GaN (gallium nitride), (Zn_Ga–Al_Ga) defect complex, charge 0, spin 1/2, about C1 symmetry, nucleus: Zn with 4 N at 1.98 to 2.24 Å, part of the defect, 2.24 Å from the atom with the most spin by HSE06 (remark: the isotropic part lacks core polarization) => a_iso(⁶⁷Zn) -50.6 MHz, ⁶⁷Zn anisotropic hyperfine constant b (A∥ = a + 2b) 7.23 MHz
RP-phase Ba4Ti3O10, stress-free, space group Fmm2, the ideal Ruddlesden-Popper cell's axes a ≤ b by PBEsol on r²SCAN+rVV10 geometries (remark: this method missed its lab check) => ε∞ along a 5.58, electronic dielectric constant ε∞ along b 5.58, ε∞ along c 5.63
HfO2 (Pca21), Zr on Hf's site next to a vacancy of O, charge -1, spin 1/2, on the O site with 4 Hf at a mean 2.18 Å, about C1 symmetry, nucleus: Zr with 6 O at 2.10 to 2.42 Å, part of the defect and with the most spin by HSE06 (remark: hardly checked against measurements for such a metal; the electron may be partly the host's own; the orbital term is left out, and may be large; the isotropic part lacks core polarization) => ⁹¹Zr dipolar hyperfine term T (A∥ = a_iso + 2T) 10.2 MHz
amorphous In-Ga-Zn oxide (In:Ga:Zn = 1:1:4), Ga atom (with a share of the trapped electrons; neighbours O at 1.89, 1.90 and 2.00 Å; nearest metal Ga at 2.65 Å; 1.51 Å from the defect) at an O vacancy (charge 0; the missing O was bonded to 2 Ga and 2 Zn; nearest metals Ga at 1.5 Å, Ga at 1.6 Å, Zn at 2.5 Å, Zn at 2.8 Å and Zn at 3.3 Å) by LAK on r²SCAN geometries (remark: such values missed their lab check; a learned potential made the glass; includes a lasting rearrangement of the glass; the sign means little, as η is near 1) => ⁷¹Ga QCC (C_Q) 19.1 MHz, asymmetry parameter η of the electric field gradient tensor 0.92
gaseous InCl(NH3), name: amminechloroindium by binary-encounter-Bethe (BEB) theory on Hartree-Fock orbitals with an ωB97M-V threshold (remark: this method missed its lab check) => maximum total ionisation cross section by electron impact 10.8 Å²
a-InGaZnO (In:Ga:Zn = 3:1:2), O atom (bonded to 4 In; 3.25 Å from the defect) at interstitial H (charge -1; as H on metal; nearest metals Zn at 1.7 Å, In at 1.8 Å, In at 2.8 Å, In at 2.8 Å and Ga at 3.4 Å) by HSE06 on r²SCAN geometries (remark: such values missed their lab check; a learned potential made the glass; usually not the lowest form at this charge) => C_Q(¹⁷O) 1.52 MHz
the reaction BF* + H* → HF* + B* on Ir(100) by r²SCAN+rVV10//rev-vdW-DF2 (remark: not checked against measurements) => ΔEr (each adsorbed species calculated separately) 1.79 eV
ZrO2(-111) (monoclinic, clean surface), N atom (in C4H10N; bonded to 2 C, and to Zr of the surface) of reacted Ta(NtBu)(NEt2)3 (split into C12H29N3Ta (on O and Zr) and C4H10N (on Zr)), coverage 0.56 per nm² by HSE06 ΔSCF on r²SCAN+rVV10 geometries (remark: not checked against measurements; other products may be lower) => ΔEB(N 1s) w.r.t. N bonded to 2 C and Ta in gas-phase Ta(NtBu)(NEt2)3 -0.72 eV
bare TiN(100), O atom (bonded to C and Si, and to Ti of the surface; O-C 1.43 Å, O-Si 1.70 Å, O-surface Ti 2.21 Å) of intact adsorbed Si(OEt)4, coverage 0.86 per nm² by RPBE ΔSCF on r²SCAN+rVV10 geometries (remark: not checked against measurements; the hole is probably overscreened in this small cell) => core-level O 1s binding-energy shift (relative to O bonded to C and Si in gaseous Si(OEt)4, after adding the adsorbate-free surface's work function) -1.47 eV
amorphous In-Ga oxide (In:Ga = 1:2), O atom (bonded to 1 In and 2 Ga; 3.10 Å from the defect) (the higher in coupling of 2 such) at an O vacancy (charge 0; the missing O was bonded to 2 In and 1 Ga; nearest metals Ga at 1.4 Å, In at 2.1 Å, In at 2.5 Å, Ga at 2.9 Å and Ga at 3.3 Å) by HSE06 on r²SCAN geometries (remark: such values missed their lab check; a learned potential made the glass) => C_Q(¹⁷O) 4.45 MHz
α-quartz SiO2(0001) slab terminated with 9.7 fluorine atoms per nm², etch step (*O)SiF3 + H2O(g) → *OH + SiF3(OH)(g) (H2O breaking the last Si-O back bond; once the site has reacted with 1 HF), 1.44 nm² cell by RPBE//r²SCAN+rVV10 (remark: not checked against measurements) => adsorption energy ΔE_ads of the unreacted species (more negative = more strongly bound) 0.01 eV, reaction energy from separated reactants to separated products -0.37 eV, energy of reaction from infinitely separated reactants to surface-bound products prior to desorption -0.22 eV, E_des of the gaseous product -0.15 eV
Si (Fd-3m), Mn interstitial at the perfect 60° dislocation, Burgers vector 1/2⟨110⟩, line along ⟨110⟩, glide plane (111), core structure: glide set, with a 5/7 ring and its core atoms paired along the line, one defect per 15.4 Å of line by r²SCAN (remark: not checked against measurements) => +2/+1 charge-state transition energy in the bulk crystal, away from the dislocation, referenced to the bulk valence band edge 0.04 eV, +1/0 charge-state transition energy in the bulk crystal, away from the dislocation, referenced to the bulk valence band edge 0.47 eV
RuAl (Pm-3m), randomly placed Al vacancies, 11.8 per 100 lattice sites, or 24% of the Al sites, begun with parallel moments, atoms at rest, averaged over directions by PBEsol + Kubo-Greenwood (remark: relaxed without spin) => ρ0↑ (↑ = spin parallel to the starting moments) 150 μΩ-cm, single-spin-channel residual resistivity ρ0 (spin antiparallel to the initial magnetisation) 150 μΩ-cm
the reaction 11/8 Mo5Si3(s) + MoF6(g) → 21/8 Mo3Si(s) + 3/2 SiF4(g) by RPBE//rev-vdW-DF2 (remark: this method missed its lab check, putting depositions too far uphill) => ΔEel for the reaction -4.84 eV, Gibbs free energy of reaction at 200 °C and 1 bar partial pressure of each gas -5.10 eV, Gibbs free energy of reaction at 300 °C and 1 bar partial pressure of each gas -5.16 eV, Gibbs free energy of reaction at 400 °C and 1 bar partial pressure of each gas -5.22 eV
clean (110)-oriented InP surface, reaction PH2C(CH3)3(g) → PHC(CH3)3* + H* (dissociative adsorption; PHC(CH3)3 goes to the In atom and H to the P atom) at two top atoms that face each other across a trough (bare In and bare P), 1.47 nm² cell by HSE06-D3(BJ)//r²SCAN+rVV10 (remark: not checked against measurements) => binding energy of the reactant to the surface (negative if bound) -1.34 eV, E(product) − E(separated reactants) -0.78 eV
Al(C2H5)Cl2 adsorbed on Al/Cu-terminated η2-CuAl(001) (axes b < c < a) by rev-vdW-DF2 (remark: this method missed its lab check) => surface binding energy of the adsorbate, Eb (negative if bound) -2.14 eV, formation energy taking Al(s), CH4(g), HCl(g) and H2(g) as the reference states -2.89 eV
reaction Ti(CH3CH(CH3)O)2* + H* → Ti(CH3CH(CH3)O)* + CH3CH(CH3)OH* on Si/Ti-terminated Ti5Si3(0001) by harmonic transition-state theory on r²SCAN+rVV10//rev-vdW-DF2 (remark: the same calculation in rev-vdW-DF2 missed its lab check on barriers; run without spin, with rev-vdW-DF2's change with spin added; the program warned about an electronic state) => log10 of the site-normalized forward rate constant in s⁻¹ at unit coverages, 200 °C -21.6, log10 of the site-normalized forward rate constant in s⁻¹ at unit coverages, 300 °C -15.4, log10 of the site-normalized forward rate constant in s⁻¹ at unit coverages, 400 °C -11.0, common logarithm of the rate constant of the back reaction in s⁻¹ per site, at 300 °C and unit coverages 7.4
the second intermediate in the aqueous cleavage of the Sn-O bond of SnF3-OSi(OH)3 (a cluster model of a silicate of Sn) by H2O2 (keeping its O-O bond), 3 further explicit waters, etchant at 1 mol/L, a path on which the metal first binds the new group; at this point: with the bond whole and a new group other than water on the metal by ωB97M-V/SMD//B3LYP-D4 => bond order (Wiberg) of the Sn–O linkage to the departing fragment 0.34, partial charge on the central Sn from IAO population analysis 2.08 e, IAO charge on the leaving O -0.89 e
a-Ga-Zn-O (cation ratio Ga:Zn = 1:1), Ga atom (neighbours O at 1.84, 1.85, 1.89 and 1.94 Å; nearest metal Zn at 3.00 Å; 4.5 Å from the defect) at an O vacancy holding one H (charge 0; as H on metal; the missing O was bonded to 1 Ga and 3 Zn; nearest metals Zn at 1.9 Å, Zn at 2.1 Å, Ga at 2.1 Å, Zn at 3.0 Å and Ga at 3.3 Å) by HSE06 on r²SCAN geometries (remark: a learned potential made the glass; the structure isn't a minimum in HSE06; it may ionize in a larger cell; this form is never the stable one in HSE06) => s-channel spin population in the atom's projector augmented-wave sphere 0.007 electrons, on-site p spin magnetisation within the PAW radius 0.001 electrons, nd↑ − nd↓ in the atom's PAW sphere 0.000 electrons
SnO2 (P42/mnm) heavily doped with Se to 1.7×10²¹ cm⁻³ (3.12% substitution of O), periodic array of neutral dopants, at the undoped r2SCAN lattice, site symmetry m, no spin-orbit coupling by r²SCAN (remark: not checked against measurements; another form is close in energy, and other methods may prefer it) => electron–dopant scattering potential (rms matrix element × cell volume) for states 0.82 Å⁻¹ apart and 1.90 eV from the band edge 45 eV Å³
unpassivated (110) face of rutile-structured GeO2, ordered monolayer of the phosphonic acid C10H6F17O3P (R-PO(OH)2 → RPO3H* + H*, R = 1H,1H,2H,2H-perfluorodecyl, H* on a surface anion), 2.8 molecules per nm², 1 per cell by BEEF-vdW on rev-vdW-DF2 geometries (remark: this kind of calculation missed its lab check; sensitive to the slab's thickness; such changes were mostly too negative) => work function change upon coating (vacuum level shift, no band bending) -0.87 eV
4H-CSi, (Mg_Si–B_Si) defect complex, 4H polytype, charge +1, spin 1, on the quasi-cubic site of Si and the quasi-cubic site of Si, about C1 symmetry, nucleus: Si with 4 C at 1.85 to 1.88 Å, 1.85 Å from the atom with the most spin by PBEsol on HSE06 geometries => Voronoi spin population of the atom 0.004 electrons
TaNI4* dissociation to TaNI3* + I* over ε-TaN(10-11) with N termination by harmonic transition-state theory on r²SCAN+rVV10//rev-vdW-DF2 (remark: the same calculation in rev-vdW-DF2 missed its lab check on barriers) => common logarithm of the rate constant of the back reaction in s⁻¹ per site, at 300 °C and unit coverages -1.0
amorphous HfO2 on amorphous InGaZnO4, added Hf atom (bonded to 6 O at 1.95 to 2.24 Å; 2.9 Å into the amorphous InGaZnO4 from the interface) at Hf on Ga's site with added H (charge +2; 2.3 Å into the amorphous InGaZnO4 from the interface) in a stack by r²SCAN ΔSCF on HSE06 geometries (remark: atoms' shifts narrowly missed their lab check; one small model of the interface; includes a wider rearrangement of the stack; the band offset between the layers probably has the wrong sign) => Hf 4f BE shift with respect to HfF4 vapour (energy zero: a-InGaZnO4 valence band maximum for the solid, vacuum level for the vapour) -10.46 eV
a-In-Ga-O (cation ratio In:Ga = 3:1), O vacancy with one H 2.6 Å away (charge 0; as H on metal; the missing O was bonded to 2 In and 1 Ga; the metals nearest to the vacant site are Ga at 1.9 Å, In at 2.3 Å, In at 2.3 Å, Ga at 3.0 Å and In at 3.4 Å) by HSE06 on r²SCAN geometries (remark: not checked against measurements; a learned potential made the glass; this form is never the stable one in HSE06) => square root of the second central moment of the full EPR spectrum due to In, Ga and H hyperfine interactions 91.8 mT, standard deviation σ of the entire In, Ga and H hyperfine pattern in ESR after removing the nucleus with the largest contribution 26.5 mT, fractional spin participation ratio in a supercell of approximately 180 atoms 0.028
fourth transition state in the aqueous cleavage of the Si-N bond of Si(NH2)2(OH)-NH2 (a cluster model of silicon nitride) by F⁻, 3 further explicit waters, etchant at 1 mol/L, associative path; at this point: Si-N breaks by ωB97M-V/SMD//B3LYP-D4 => bond order (Wiberg) of the Si–N linkage to the departing fragment 0.20, partial charge on the central Si from IAO population analysis 1.80 e, IAO charge on the leaving N -0.81 e
bare ruthenium (0001) substrate, band of the C-O stretch of O bonded to C and Ru (the higher in wavenumber of 2 such; one mode per cell) at the reacting site after the step W(CO)6 → W(CO)5* + CO*, 1.0 nm² cell by GGA-PBEsol (remark: not checked against measurements; the product may have lower forms) => IR band intensity per simulation cell (electric field along the surface normal) 1.4 km/mol
subsurface H migration toward the (111) surface of Mo, 1.9 H atoms/nm², from its most stable site 2.15 to 4.3 Å deep to that up to 2.15 Å deep by BEEF-vdW on rescaled rev-vdW-DF2 geometries (remark: the same calculation in rev-vdW-DF2 missed its lab check) => overall energy barrier without zero-point correction 0.25 eV
gas-phase protolysis Ir(acac)(cod) + (CH3)3CNH2 → Ir((CH3)3CNH)(cod) + Hacac, Hacac: acetylacetone (enol), acac: acetylacetonate, cod: 1,5-cyclooctadiene by ωB97M-V//ωB97X-D3(BJ) (remark: this method missed its lab check on transition metals' reaction enthalpies) => 298 K reaction enthalpy 150.7 kJ/mol, molar Gibbs energy change on reaction at 100 °C and a pressure of 1 bar 145.5 kJ/mol, molar Gibbs energy change on reaction at 200 °C and a pressure of 1 bar 144.2 kJ/mol, molar Gibbs energy change on reaction at 300 °C and a pressure of 1 bar 143.0 kJ/mol, molar Gibbs energy change on reaction at 400 °C and a pressure of 1 bar 141.8 kJ/mol
V_Ga near the interface of SiO2 on the polar faces of GaN, 3.3 Å into the GaN from interface 1, the Ga face, (0001), of GaN against SiO2, at a site bonded to 4 N by HSE06 (remark: one site in one model; the defect moves or rebonds away from this site; this method missed its lab check; includes rebonding) => vertical trap level above EV of GaN, charge state +3 → +2 1.96 eV, relaxation energy after the vertical transition from charge +3 to +2 1.17 eV, vertical trap level above EV of GaN, charge state +2 → +3 -0.18 eV, relaxation energy after the vertical transition from charge +2 to +3 0.97 eV, ΔQ (+3/+2) 7.6 amu^½ Å
bare anatase TiO2(101), surface Ti atom (bonded to 5 O, and to I of the adsorbate; 0.8 Å below the adsorbate-free surface's top heavy atom; one of 2 alike) beside intact adsorbed SiH2I2, coverage 0.86 per nm² by r²SCAN ΔSCF on r²SCAN+rVV10 geometries (remark: its lab check passed, but had no case like this; at best metastable, as a reacted form is lower; less sure for a transition metal in a compound) => titanium 2p3/2 core-electron binding energy shift (ΔCEBE) from the same level in the substrate -0.15 eV, initial-state component of the Ti 2p3/2 binding energy shift with respect to the substrate line -0.32 eV, Ti 2p3/2 final-state shift vs. the substrate line 0.17 eV
Al-on-Si substitution at the tetragonal-MoSi2(110)/3C-SiC(111) coincidence interface, Si-terminated on the SiC side, one solute atom per 0.71 nm², matched at 4:9 surface cells, rotated by 0.1°, SiC strained by -2% and -2.3% by GGA-PBEsol (remark: the same calculation in r2SCAN missed its lab check; an idealized interface, with no sites tried inside the SiC; includes a transfer of charge that parted faces wouldn't have) => Rice-Wang strengthening energy per solute atom (positive = strengthening, negative = embrittling), solute remaining on the SiC surface -0.11 eV